According to HSE06, ZnCo3Al2 (P4/mmm) (on the lattice of MgCo3Al2) has a mean density of states in a window of roughly ±0.2 eV centred on E$_{F}$ of 0.218 states/eV per atom.

At the vdW-DF-cx level, rhombohedral divanadium trioxide ((10$\bar{1}$0) plane strained biaxially by -1%) shows a mean density of states in a window of roughly ±0.2 eV centred on E$_{F}$ of 0.330 states/eV per atom, a spin polarization ratio near the Fermi energy of 30.20 % and a highest spin magnetic moment among all atomic sites of 0.973 μ_B. Experimentally, unstrained V2O3 (R-3c) has an ordered moment of 1.2 μB (for V).

According to HSE06, LaYPtRh (Amm2) has a mean density of states in a window of roughly ±0.2 eV centred on E$_{F}$ of 0.483 states/eV per atom and an average Fermi velocity of 5.036 10⁵ m/s.

According to r2SCAN, LaYPd$_{2}$ (Fm$\bar{3}$m) (at the lattice parameters of LaYAg$_{2}$) has a mean density of states in a window of roughly ±0.2 eV centred on E$_{F}$ of 0.684 states/eV per atom, an average Fermi velocity of 5.808 10⁵ m/s, an unscreened plasma energy averaged over polarisation directions of 5.062 eV and a directionally averaged resistivity–mean free path product of 11.82 10⁻¹⁶ Ω m².